DFT results

formula, space group, system, method, remark, net unpaired spin on all aluminum atoms combined [electrons], net unpaired spin on all nitrogen atoms combined [electrons], net unpaired spin on all tin atoms combined [electrons]
wurtzite aluminium nitride, "P6₃mc, no. 186", "tin on the aluminum site (Sn_{Al}), charge 0, spin 1/2, about Cs symmetry", PBEsol on HSE06 geometries, this charge is never the stable one, 0.17, 0.59, 0.23